DFT results

OH-terminated m-ZrO₂(1̄11) (4.5 bridging OH nm⁻²), surface Zr atom (bonded to 6 O, and to S of the adsorbate; 1.2 Å below the adsorbate-free surface's top heavy atom) beside reacted PhSH (split into C6H5S (on Zr) and H (on O)), coverage 0.75 per nm²
functional: PBEsol ΔSCF on r²SCAN+rVV10 geometries
remark: its lab check passed, but had no case like this; other products may be lower; less sure for a transition metal in a compound
Zr 3d5/2 BE shift from the substrate signal: -0.01 eV